Computed values

Compound	Space group	Case	Theory	Remark	Result
Cu2CdSnSeS3	No. 8	(010) facet, CuS termination above CuS, from the bulk band edges	r2SCAN	-	E_vac − E_VBM 5.68 eV
Cu2HfSe3	No. 12	magnesium atom occupying a copper lattice site, site 4i at 0.04 0 0.16	HSE06	-	charge-state transition level (1+/0) referenced to the VBM 1.21 eV; charge-state transition level (1+/0) under the CBM 0.06 eV
alpha-iron tetraphosphide	No. 14	-	r2SCAN	-	formation energy per atom -0.35 eV/atom
ordered Mg0.5Cd0.5Te	No. 115	(100) facet, CdTe termination above MgTe, from the bulk band edges	HSE06	-	electron affinity χ 3.80 eV
ordered GaSb0.25As0.75	No. 215	(100) facet, a half layer of As termination above 2 Ga, from the bulk band edges	HSE06	-	electron affinity χ 4.36 eV
ordered Sb2Se1.5S1.5	No. 11	sulfur vacancy, site 2e at 0.06 0.25 0.88	HSE06	further charges may be stable	charge-state transition level (2+/2−) referenced to the VBM 1.19 eV; charge-state transition level (2+/2−) under the CBM 0.38 eV
2H-MoS2	P63/mmc	F on S's site next to Nb on Mo's site	HSE06	-	M_tot (q = 0) 0 μB; M_tot (q = -1) 1 μB
CsTmS2	No. 166	cesium-on-thulium antisite, in the growth that favours it most	r²SCAN+rVV10 with HSE06 band edges	further charges may be stable	defect formation energy ΔH_D,q (q = -1, E_F = E_V) 4.32 eV; defect formation energy ΔH_D,q (q = -2, E_F = E_V) 5.53 eV
ordered Ga0.5Al1.5O3	No. 2	magnesium atom occupying an aluminum lattice site, site 2i at 0.32 0.08 0.68	r²SCAN with HSE06 band edges	further charges may be stable	charge-state transition level (0/1−) referenced to the VBM 1.40 eV; charge-state transition level (0/1−) under the CBM 4.36 eV
ZnAlSbTe	No. 160	antimony vacancy, in the growth that favours it most	r²SCAN+rVV10 with HSE06 band edges	further charges may be stable	defect formation energy ΔH_D,q (q = -3, E_F = E_V) 6.62 eV
Y3Mg3Ir2Pt	No. 189	(11-20) facet, 2 Mg termination above Ir2Pt	r2SCAN	-	WF 3.62 eV
Nb3S5	No. 1	(001) facet, S termination above S, Nb, S, S, Nb and 2 S	r2SCAN	-	WF 5.49 eV
Ba2Mg3Si4	No. 12	(010) facet, Ba2Mg3Si4 termination above Ba2Mg3Si4	r2SCAN	-	surface energy per unit area 0.93 J m⁻²
BaY2O4 (barium yttrium oxide)	No. 62	barium-on-yttrium antisite, site 4c at 0.07 0.25 0.39	r²SCAN with HSE06 band edges	further charges may be stable	ZPL energy for electron capture by the 0 charge state 3.76 eV; Franck-Condon shift d_FC for capture of an electron by a center of charge 0 0.83 eV; mean phonon energy of the q → q − 1 electron-capture transition with q = 0 48 meV; Huang–Rhys factor (lower bound) for electron capture in the 0 charge state 17.2; classical barrier for nonradiative electron capture in the 0 charge state 2.60 eV; luminescence band maximum for radiative capture of an electron by the defect with charge 0 2.94 eV
NdAg2Ge2	No. 139	(001) facet, a half layer of Ag termination above Ge	r2SCAN	-	WF 3.82 eV
Rb2SbB3O8	No. 14	silicon atom occupying an antimony lattice site	r²SCAN with HSE06 band edges	further charges may be stable	ZPL energy for electron capture by the 0 charge state 3.03 eV; Franck-Condon shift d_FC for capture of an electron by a center of charge 0 1.35 eV; mean phonon energy of the q → q − 1 electron-capture transition with q = 0 94 meV; Huang–Rhys factor (lower bound) for electron capture in the 0 charge state 14.4; classical barrier for nonradiative electron capture in the 0 charge state 0.52 eV; luminescence band maximum for radiative capture of an electron by the defect with charge 0 1.68 eV